Calculated properties

Nb₂VN₃ [Immm], at p = 1.5 GPa | BLYP | net magnetic moment: 0.2 μB per atom
In₃AsSb₂ [P3m1], (0001) in-plane biaxial strain of +1% | SevenNet-0 (machine-learned potential) | energy relative to the unstrained cell: 1.240 meV/atom | mean in-plane stress, positive in tension: 0.582 GPa